First-principles data

SbGaSe2Te, sheet | PET-OMat-S (machine-learned potential) (remark: doubtful: it includes the strain energy of another functional's geometry) | formation energy: -0.26 eV/atom
WS2 (P6_3/mmc, No. 194) | PBEsol0 | computed band gap: 2.10 eV; vs expt.: band gap = 1.35 eV (indirect)
Ge2SnSiO8 (P1), 1 + 1 superlattice | DFT-PBEsol | mean electron effective mass: 0.52 m_e
ZnHgSeTe (P3m1, No. 156) | DFT-PBEsol | volume: 28.2 Å³/atom
WSeTe, two-dimensional structure | rVV10 (remark: doubtful) | electron affinity: 3.41 eV
Hg2CdZnS4 (P3m1, No. 156), (2,2) superlattice | DFT-PBEsol | density: 6.196 g/cm³ | mean distance to the nearest neighbour: 2.454 Å | lattice constant a: 4.046 Å | lattice constant c: 26.75 Å | mean distance from Cd to its 4 nearest neighbours: 2.504 Å | mean distance from Zn to its 4 nearest neighbours: 2.396 Å
Nb | DFT-PBEsol | computed band gap: 0.00 eV; vs expt.: band gap = 0 eV (a metal, no gap)
GaTe, two-dimensional structure, bilayer, 180° twist, Te on top of Ga | DFT (LDA) | electron affinity: 4.44 eV
Pb2Cd2Se2TeS (Pm), 1 + 1 superlattice | DFT-r2SCAN | hole mass (harmonic mean over directions): 0.634 m_e
Nb2GaC MAX phase (P63/mmc) | DFT-PBE | computed band gap: 0.00 eV
CoPtAl2 (P21) | PET-OMat-S (machine-learned potential) | formation energy: -0.73 eV/atom
Mo4Nb2WNi (P4/nmm, No. 129), (2,2) superlattice | PET-OMat-S (machine-learned potential) | formation energy: 0.08 eV/atom
PdNiPt2Si4 (Pm, No. 6), (1,1) superlattice | DFT-PBE | density of states within about 0.4 eV of the Fermi level: 0.277 states/eV per atom
TiHfSi2O8 (Cmmm, No. 65), (1,1) superlattice | DFT-PBEsol | mean electron effective mass: 0.74 m_e
Y2TaNbO8 (P2), 1 + 1 superlattice | MACE-MPA-0 (machine-learned potential) | volume: 12.7 Å³/atom
Bi2SSe2, two-dimensional structure, bilayer, 180° twist, Se on top of Bi | PBE+D4 | binding energy of the two layers: 0.355 J/m²